DFT results

Crystal	System	Theory	Remark	Relative energy with respect to the bulk rutile phase (P42/mnm) [meV per cation]	E_bulk(parent crystal) − E_bulk(rutile, P42/mnm) [meV per cation]
free-standing (112)-oriented anatase TiO2 film (I41/amd, 6 cation layers thick)	pristine surface	PBEsol on r²SCAN+rVV10 geometries	not checked against measurements; these methods wrongly put other TiO2 phases below rutile	202.7	-63.4